[PBEsol] monoclinic Al4Ni3 [C2/m], +1% [010] uniaxial strain: longest Al bond length in the first coordination shell = 2.501 Å
[PBE] orthorhombic AlAg6Sb [Pmm2], -1% [010] uniaxial strain: longest Al bond length in the first coordination shell = 3.021 Å, average transverse strain = 0.390 %
[PBEsol] LaYAl2O6 [Imm2], -4.5% uniaxial strain along [001]: longest Al bond length in the first coordination shell = 1.947 Å, average transverse strain = 1.310 %
[PBEsol] orthorhombic NiPtCoAl [Pmmm], +2% [001] uniaxial strain: longest Al bond length in the first coordination shell = 2.628 Å, average transverse strain = -0.703 %